Calculated properties

compound, symmetry, case, theory, remark, result
ZrVMn, Imma, -, PBEsol, -, density of states within about 0.2 eV of the Fermi energy 0.834 states/eV per atom
orthorhombic BAlNSb, "Pmm2, No. 25", -, LDA, -, density of states within about 0.2 eV of the Fermi energy 0.246 states/eV per atom; average band velocity magnitude at E_F 7.173 10⁵ m/s
epsilon-FeSi-type NiSi, -, -, r2SCAN, -, density of states within about 0.2 eV of the Fermi energy 0.311 states/eV per atom
orthorhombic ZnPtSr, "Ima2, No. 46", -1.6% equibiaxial strain in (001), LDA, -, density of states within about 0.2 eV of the Fermi energy 0.440 states/eV per atom
Sc3SnC, Pm-3m, -, PBE, -, density of states within about 0.2 eV of the Fermi energy 0.505 states/eV per atom
tetragonal GaPb, "I-4m2, No. 119", -, PBE+SOC, -, density of states within about 0.2 eV of the Fermi energy 0.495 states/eV per atom; average band velocity magnitude at E_F 10.56 10⁵ m/s
trigonal Ge₂SbInO₅, "P3m1, No. 156", -, rev-vdW-DF2, -, density of states within about 0.2 eV of the Fermi energy 0.322 states/eV per atom
rutile WO₂, -, -, PBEsol, -, density of states within about 0.2 eV of the Fermi energy 0.296 states/eV per atom
tetragonal CdPd₂La₂, "P4/mbm, No. 127", -, PBEsol, doubtful, density of states within about 0.2 eV of the Fermi energy 0.703 states/eV per atom
hexagonal RhRu₉, "P-6m2, No. 187", "(0001)-plane biaxial strain: +2.4%, cell clamped out of plane", r2SCAN, -, density of states within about 0.2 eV of the Fermi energy 0.893 states/eV per atom; E(ε) − E(0) 34.24 meV/atom; average of the two in-plane principal stresses (tension taken as positive) 16.30 GPa
Pt2GaSb, Pmn21, -, PBE, -, density of states within about 0.2 eV of the Fermi energy 0.256 states/eV per atom
rhombohedral PtCo₃GeSi₃, "R3, No. 146", -2.4% equibiaxial strain in (0001), RPBE, -, density of states within about 0.2 eV of the Fermi energy 0.449 states/eV per atom
trigonal Al₃NiCo₂, "P-3m1, No. 164", -, TPSS, -, density of states within about 0.2 eV of the Fermi energy 0.340 states/eV per atom; spin polarization near the Fermi level 42.19 %; largest local magnetic moment (spin contribution) 0.610 Bohr magnetons
MoFeIn, I4mm, -, LAK, -, density of states within about 0.2 eV of the Fermi energy 0.511 states/eV per atom; average band velocity magnitude at E_F 4.314 10⁵ m/s; spin polarization near the Fermi level -20.93 %; largest local magnetic moment (spin contribution) 2.429 Bohr magnetons
BiNbSe4, P-6m2, -3.6% biaxial strain in the (0001) plane, PBE+D3(BJ), -, density of states within about 0.2 eV of the Fermi energy 0.838 states/eV per atom; E(ε) − E(0) 22.56 meV/atom; average of the two in-plane principal stresses (tension taken as positive) -3.991 GPa
HfTi4N5, Immm, at 16 GPa, PBEsol, -, density of states within about 0.2 eV of the Fermi energy 0.380 states/eV per atom
tetragonal InAuSi, "I4mm, No. 107", -, LDA, -, density of states within about 0.2 eV of the Fermi energy 0.461 states/eV per atom; average band velocity magnitude at E_F 9.445 10⁵ m/s
GdCoAgB2, I-4m2, -, PBEsol, -, density of states within about 0.2 eV of the Fermi energy 0.725 states/eV per atom; spin polarization near the Fermi level -5.71 %; largest local magnetic moment (spin contribution) 6.817 Bohr magnetons
Mg2PtPb, P63/mmc, at 0.5 GPa, WC, -, density of states within about 0.2 eV of the Fermi energy 0.201 states/eV per atom
monoclinic RuAg₂LuO₄, "C2/m, No. 12", -, WC, -, density of states within about 0.2 eV of the Fermi energy 0.461 states/eV per atom; spin polarization near the Fermi level -74.59 %; largest local magnetic moment (spin contribution) 0.626 Bohr magnetons
double perovskite FeCrLa₂O₆, "R-3, No. 148", uniaxial [0001] strain of -1%, PBE, not the ground state, density of states within about 0.2 eV of the Fermi energy 0.620 states/eV per atom; spin polarization near the Fermi level 12.32 %; largest local magnetic moment (spin contribution) 3.834 Bohr magnetons; E(ε) − E(0) 0.852 meV/atom; stress along the uniaxial loading direction (positive for tension) -1.980 GPa
anti-rutile Ti₂N, -, -, PBE, -, density of states within about 0.2 eV of the Fermi energy 0.497 states/eV per atom
orthorhombic MoW, "Cmme, No. 67", -, r2SCAN, -, density of states within about 0.2 eV of the Fermi energy 0.489 states/eV per atom; average band velocity magnitude at E_F 7.752 10⁵ m/s; Hill shear modulus 144.8 GPa; VRH Young's modulus 373.6 GPa; polycrystalline Poisson's ratio ν (Hill average) 0.290; polycrystalline longitudinal sound velocity 5.777 km s⁻¹
tetragonal NbCd₂ScO₆, "P4/mmm, No. 123", same cell size and shape as ScCd₂VO₆, PBE+U, doubtful, density of states within about 0.2 eV of the Fermi energy 0.018 states/eV per atom
La2AuAs3Si3, Amm2, at 1 GPa, PBEsol, -, density of states within about 0.2 eV of the Fermi energy 0.441 states/eV per atom
orthorhombic PtCoFe₂, "Pmmm, No. 47", -, SCAN, -, density of states within about 0.2 eV of the Fermi energy 0.679 states/eV per atom; average band velocity magnitude at E_F 4.056 10⁵ m/s; spin polarization near the Fermi level -60.02 %; largest local magnetic moment (spin contribution) 3.022 Bohr magnetons
orthorhombic Al₈YCa, "Cmmm, No. 65", uniaxial [010] strain of +2.4%, r2SCAN, -, density of states within about 0.2 eV of the Fermi energy 0.475 states/eV per atom
trigonal GaCuSSe, "P3m1, No. 156", uniaxial [0001] strain of -0.75%, PBEsol, -, density of states within about 0.2 eV of the Fermi energy 0.241 states/eV per atom; average band velocity magnitude at E_F 2.436 10⁵ m/s; E(ε) − E(0) 0.416 meV/atom; stress along the uniaxial loading direction (positive for tension) -0.865 GPa
trigonal MoTiSe₃Te, "P3m1, No. 156", same cell size and shape as WMoSe₃Te, rSCAN, -, density of states within about 0.2 eV of the Fermi energy 0.349 states/eV per atom
tetragonal PbMg₂Sr, "P4/mmm, No. 123", -, LDA, -, density of states within about 0.2 eV of the Fermi energy 0.507 states/eV per atom; average band velocity magnitude at E_F 6.421 10⁵ m/s
orthorhombic TaTiSi₄, "Amm2, No. 38", -, r2SCAN, -, density of states within about 0.2 eV of the Fermi energy 0.379 states/eV per atom
Ni5Zn4Ga, P4/m, "-3.6% uniaxial strain along [001], other dimensions held", r2SCAN, -, density of states within about 0.2 eV of the Fermi energy 0.407 states/eV per atom; E(ε) − E(0) 11.56 meV/atom; stress along the uniaxial loading direction (positive for tension) -9.692 GPa